Calculated properties

chalcopyrite copper gallium disulfide in #122, -1.5% equibiaxial strain in (001) / MS-PBEl / strain energy per atom 2.422 meV per atom / average in-plane stress (tensile positive) -1.124 GPa
LiAgGa2S4 in I-42m, +1.2% biaxial strain in the (001) plane / SevenNet-l3i5 (machine-learned potential) / strain energy per atom 1.307 meV per atom / average in-plane stress (tensile positive) 0.824 GPa
BiSbIn2O6 in #31, +2% strain applied along the [001] axis / optB88-vdW / strain energy per atom 2.089 meV per atom / uniaxial stress σ (positive in tension) 2.520 GPa
BaSr5SSe3Te2 in #8, -1.6% strain applied along the [100] axis / SevenNet-0 (machine-learned potential) / strain energy per atom 1.663 meV per atom / uniaxial stress σ (positive in tension) -0.988 GPa
RbIn4I5 in #87, +2.25% equibiaxial strain in (001) / PET-OMAD-S (machine-learned potential) / strain energy per atom 5.252 meV per atom / average in-plane stress (tensile positive) 0.849 GPa
orthorhombic barium indate, +2.4% strain applied along the [100] axis / PET-MAD-S 1.6 (machine-learned potential) / strain energy per atom 2.712 meV per atom / uniaxial stress σ (positive in tension) 2.109 GPa
CuAuSn in #139, +4.5% strain applied along the [110] axis / r²SCAN+SOC (remark: doubtful) / strain energy per atom 6.992 meV per atom
HfS2 (hafnium disulphide) in #166, -0.5% strain applied along the [0001] axis / r²SCAN+D3(BJ) / strain energy per atom 0.101 meV per atom / uniaxial stress σ (positive in tension) -0.175 GPa
Ti3Si4C7 in #160, +2% equibiaxial strain in (10-10) / PBEsol / strain energy per atom 11.53 meV per atom / average in-plane stress (tensile positive) 7.918 GPa
ZrS2 (zirconium(IV) sulfide) in #166, -1.5% equibiaxial strain in (0001) / MACE-MPA-0+D3(BJ) (machine-learned potential) / strain energy per atom 5.577 meV per atom / average in-plane stress (tensile positive) -2.693 GPa
Ag4Cl3Br in #121, -0.75% strain applied along the [001] axis / MACE-MPA-0 (machine-learned potential) / strain energy per atom 0.015 meV per atom / uniaxial stress σ (positive in tension) -0.022 GPa
MoPt2 in #71, -1.5% strain applied along the [100] axis / PET-OMat-S (machine-learned potential) / strain energy per atom 3.246 meV per atom / uniaxial stress σ (positive in tension) -4.578 GPa